gas-phase dissociative electron attachment e⁻ + AsH2Et → AsHEt⁻ + H by B2GP-PLYP-D3(BJ)//ωB97X-D3(BJ) (remark: not checked against measurements) => thermochemical threshold energy at 0 K 2.09 eV
electron-induced loss of a singly charged fluorine cation from gas-phase CH2FCH2F leaving neutral CH2FCH2 and 2 free electrons, parent molecule: 1,2-difluoroethane by PBE0-D3(BJ)//ωB97X-D3(BJ) => thermochemical threshold energy at 0 K 22.08 eV
electron-induced loss of a singly charged chlorine cation from gas-phase RuClBr leaving neutral RuBr and 2 free electrons by ωB97M-V//ωB97X-D3(BJ) (remark: not checked against measurements) => thermochemical threshold energy at 0 K 16.71 eV
the gas-phase dissociative ionization e⁻ + Hf(MeCp)2Me(OMe) → Hf(MeCp)2Me + OCH3⁺ (rearranged) + 2 e⁻ by ωB97M-V//ωB97X-D3(BJ) (remark: not checked against measurements) => thermochemical threshold energy at 0 K 11.79 eV
the gas-phase dissociative ionization e⁻ + Mo(EtCp) → Mo + EtCp⁺ + 2 e⁻ by ωB97M-V//ωB97X-D3(BJ) (remark: not checked against measurements; a ground state's spin is unsure) => thermochemical threshold energy at 0 K 10.18 eV
gas-phase dissociative ionization e⁻ + MoCp2Br → MoCpBr⁺ + Cp + 2 e⁻ by B2GP-PLYP-D3(BJ)//ωB97X-D3(BJ) (remark: not checked against measurements) => thermochemical threshold energy at 0 K 10.47 eV
dissociative attachment of a free electron to SiClI (gas phase, products SiI⁻ and Cl) by B2GP-PLYP-D3(BJ)//ωB97X-D3(BJ) (remark: not checked against measurements) => thermochemical threshold energy at 0 K 2.80 eV
gas-phase dissociative ionization e⁻ + HfCl3(NMe2) → HfCl3⁺ + NMe2 + 2 e⁻ by ωB97M-V//ωB97X-D3(BJ) (remark: not checked against measurements) => thermochemical threshold energy at 0 K 11.99 eV
gas-phase dissociative electron attachment e⁻ + HfBr(NMe2)2 → Hf(NMe2)2⁻ + Br by ωB97M-V//ωB97X-D3(BJ) (remark: not checked against measurements) => thermochemical threshold energy at 0 K 4.48 eV
electron-impact dissociative attachment of ICl3 gas forming ICl2 and Cl⁻ by ωB97M-V//ωB97X-D3(BJ) (remark: not checked against measurements) => thermochemical threshold energy at 0 K -2.01 eV
gas-phase dissociative ionization e⁻ + GaH2(OEt) → GaH(OEt) + H⁺ + 2 e⁻ by B2GP-PLYP-D3(BJ)//ωB97X-D3(BJ) (remark: not checked against measurements) => thermochemical threshold energy at 0 K 16.88 eV
the gas-phase dissociative ionization e⁻ + BCl2(NH2) → BCl2 + NH2⁺ + 2 e⁻ by ωB97M-V//ωB97X-D3(BJ) (remark: not checked against measurements) => thermochemical threshold energy at 0 K 16.98 eV
electron-impact dissociative attachment of ZrF(OH) gas forming Zr(OH) and F⁻ by PBE0-D3(BJ)//ωB97X-D3(BJ) (remark: not checked against measurements; a ground state's spin is unsure) => thermochemical threshold energy at 0 K 3.52 eV
gas-phase dissociative electron attachment e⁻ + iPrCpH → C5H5⁻ (SMILES [C]1=CC=CC1) + iPr, parent molecule: 1-isopropylcyclopentadiene by PBE0-D3(BJ)//ωB97X-D3(BJ) (remark: not checked against measurements) => thermochemical threshold energy at 0 K 3.22 eV
dissociative attachment of a free electron to SiHFClI (gas phase, products SiHClI⁻ and F) by B2GP-PLYP-D3(BJ)//ωB97X-D3(BJ) (remark: not checked against measurements) => thermochemical threshold energy at 0 K 3.91 eV
gas-phase dissociative ionization e⁻ + NHSiMe3 → SiMe3 + NH⁺ + 2 e⁻, parent molecule: trimethylsilylaminyl radical by PBE0-D3(BJ)//ωB97X-D3(BJ) (remark: not checked against measurements; a ground state's spin is unsure) => thermochemical threshold energy at 0 K 17.52 eV